RPBE run on Li2MgBi (P4/mmm), Sb substituting for Bi, 1 in 8 (remark: doubtful) finished: density of electronic states g(E) within roughly 0.4 eV on either side of the Fermi level = 0.249 states/eV per atom
DFT-r2SCAN run on tungsten germanide (WGe) (P213), P_{Ge} defect, with 25% phosphorus finished: density of electronic states g(E) within roughly 0.4 eV on either side of the Fermi level = 0.541 states/eV per atom
DFT-PBE run on NbSiC2 (P3m1) finished: density of electronic states g(E) within roughly 0.4 eV on either side of the Fermi level = 0.225 states/eV per atom
PW91 run on ZnCa2GeSi2 (Pmm2), Al_{Zn} defect, on 1 of 4 sublattice sites finished: density of electronic states g(E) within roughly 0.4 eV on either side of the Fermi level = 0.363 states/eV per atom
DFT-PBEsol run on Co-Ni-Cu compound Co3Ni4Cu3 (P3m1), Fe_{Co} defect (next to 6 Co and 6 Ni), with 16.7% iron finished: density of electronic states g(E) within roughly 0.4 eV on either side of the Fermi level = 0.929 states/eV per atom, spin polarization P close to the Fermi level = -42.91 %, M_tot per cell = 14.47 μB, largest local magnetic moment (spin contribution) = 2.384 μB
DFT-PBEsol run on Y3Pd4 (R-3), Au substituting for Pd (site 2 of 3), 1 in 16 finished: density of electronic states g(E) within roughly 0.4 eV on either side of the Fermi level = 0.548 states/eV per atom
PW91 run on rubidium potassium vanadium fluoride (Rb2KVF6) (Fm-3m), O_{F} defect, with 8.33% oxygen (remark: doubtful) finished: density of electronic states g(E) within roughly 0.4 eV on either side of the Fermi level = 0.219 states/eV per atom, spin polarization P close to the Fermi level = 99.99 %
DFT-PBEsol run on Fe2Co2PtNi7 (Pmm2), Cu substituting for Ni (site 4 of 7), 14.3% Cu finished: density of electronic states g(E) within roughly 0.4 eV on either side of the Fermi level = 0.990 states/eV per atom, spin polarization P close to the Fermi level = -60.25 %, M_tot per cell = 13.25 μB, largest local magnetic moment (spin contribution) = 2.844 μB